Computed values

1. trigonal MoTiSi$_{3}$C$_{5}$ (P3m1, No. 156): HSE06 density of states within about 0.4 eV of the Fermi level 0.225 states/eV per atom
2. trigonal HgO (P3$_{2}$21, No. 154), Mn substituting for Hg, on 1 of 12 sublattice sites: BEEF-vdW (remark: doubtful: it includes the strain energy of another functional's geometry) substitution energy -2.3 eV
3. orthorhombic AgCa$_{2}$N (Cmcm, No. 63), (001) slab, 9.8 Å thick layer: SG4 work function 2.7 eV
4. rhombohedral Li$_{2}$KAs (R$\bar{3}$m, No. 166): r2SCAN hole mass (harmonic mean over directions) 0.401 m_e
5. tetragonal PtU$_{2}$C$_{2}$ (I4/mmm, No. 139), (110) slab, 9.8 Å thick layer: LDA surface energy 1.8 J/m2
6. hexagonal In$_{2}$CoZr$_{6}$ (P$\bar{6}$2m, No. 189): r2SCAN energy of formation -0.3 eV/atom
7. HfTaZr (P3m1): PET-OMat-S (machine-learned potential) volume 21 Å³/atom
8. rhombohedral SnCdNa$_{2}$Cl$_{6}$ (R3, No. 146), neutral Cd-on-Na antisite (site 2 of 2), pure-element reservoirs, 30-atom supercell: MACE-MPA-0+D3(BJ) (machine-learned potential) defect formation energy 2.6 eV